Computed values

Within r2SCAN, Na3GaB4O9 (P21/m) is found to have a m<sub>h</sub>* along b of 2.4 m_0 and an effective mass of holes at 7° to the a-axis of 26 m_0.

Within r2SCAN+rVV10, RbTl<sub>2</sub>ZnCl<sub>5</sub> (I4/mcm) is found to have a m<sub>h</sub> (∥ ab) of 0.74 m_0 and a m<sub>h</sub>* (∥ c) of 15 m_0.

Rb2Zn3SiP4 (C222) was studied in r2SCAN, where its m<sub>h</sub>* (∥ c) equals 0.51 m_0, its m<sub>h</sub>* along a equals 0.55 m_0 and its m<sub>h</sub>* along b equals 10 m_0.

Within r2SCAN+rVV10, C<sub>6</sub>H<sub>20</sub>N<sub>3</sub>O<sub>8</sub>P (P2<sub>1</sub>) is found to have a m<sub>h</sub>* along b of 33 m_0 and an effective mass of holes at 9° to the a-axis of 47 m_0.